With r²SCAN+rVV10, we obtain for monoclinic C₄H₆FO₆Tb in C2/m a crystallographic density Dx of 3.21 g/cm^3.
With r2SCAN, we obtain for rhombohedral Sc₁₂MoC₇ in R3̄ a reflectance at a wavelength of 450 nm of 34 %, a reflectance at a wavelength of 550 nm of 42 %, a reflectance at a wavelength of 633 nm of 42 % and a reflectance at a wavelength of 650 nm of 44 %.
Calculations on cubic Cs₂TlPCl₆ in Fm3̄m with r²SCAN+rVV10 shifted to the HSE06 gap yield a linear absorption coefficient (direct transitions, 589 nm) of 7.5 per μm and a theoretical maximum power conversion efficiency of a 0.5 μm thick solar cell from direct absorption of 31.5 %.
Calculations on Mn4Zn5Ga2 in P2/m with r2SCAN yield a density of states at the Fermi level of 0.48 per eV per atom.